We ran r2SCAN meta-GGA on Ag3CuIn8 (C222) and found that its density of states within about 0.4 eV of the Fermi level is 0.351 states/eV per atom.
We ran GFN1-xTB (tight binding) on B5GaN4P2 (No. 156) and found that its density of states within about 0.4 eV of the Fermi level is 0.367 states/eV per atom.